First-principles data

With HSE06, we obtain for Hf0.75Zr0.25O2:Y (Pca2₁, 12.5% cation-site substitution, 3.12% of O sites vacant for charge balance) (stress-free, one quasi-random Hf21Zr7Y4O62 cell, single domain, axis 1 the long one and 3 along the polarization as counted from fluorite) (remark: not checked against measurements) a C11 of 325 GPa, a C22 of 388 GPa, a C33 of 392 GPa, a C23 of 130 GPa, a C13 of 103 GPa and a C12 of 135 GPa. Calculations on polar orthorhombic ZrO2 (space group Pca2_1) with 6.25% of the cations replaced by Ba and 12.5% by Ta (stress-free, one quasi-random Zr26Ta4Ba2O64 cell, single domain, axis 1 the long one and 3 along the polarization as counted from fluorite) with r2SCAN (remark: not checked against measurements) yield a C11 of 247 GPa, a C22 of 319 GPa, a C33 of 306 GPa, a C23 of 100 GPa, a C13 of 64 GPa and a C12 of 91 GPa. With LDA, we obtain for wurtzite ZnO doped with Sc (8.33% of cation sites), charge-compensated by cation vacancies (4.17% of cation sites) (stress-free, one quasi-random Zn42Sc4O48 cell, single domain) (remark: not checked against measurements) a C11 of 194 GPa, a C12 of 124 GPa, a C13 of 105 GPa, a C33 of 171 GPa and a C44 of 37 GPa. With r2SCAN+rVV10, we obtain for Hf0.75Zr0.25O2:Gd (Pca2₁, 12.5% cation-site substitution, 3.12% of O sites vacant for charge balance) (stress-free, one quasi-random Hf21Zr7Gd4O62 cell, single domain, axis 1 the long one and 3 along the polarization as counted from fluorite) (remark: not checked against measurements) a C11 of 340 GPa, a C22 of 377 GPa, a C33 of 380 GPa, a C23 of 132 GPa, a C13 of 118 GPa and a C12 of 148 GPa.